Computed values

Within GGA-PBEsol, LaNi7O12 in Im-3 (at 6 GPa) is found to have a net magnetic moment μ of 0.19 μ_B/atom. the hafnium chromium aluminum carbide HfCr2AlC2 in P63/mmc, #194 was studied in GGA-PBEsol, where its net magnetic moment μ equals 0.35 μ_B/atom. Within HSE06 hybrid DFT, YTiTa2O8 in I-4 is found to have a net magnetic moment μ of 0.08 μ_B/atom. Within AM05, Pt3Ni intermetallic in P4/mmm, #123 (+1.6% uniaxial strain along [001], other dimensions held) is found to have a net magnetic moment μ of 0.40 μ_B/atom.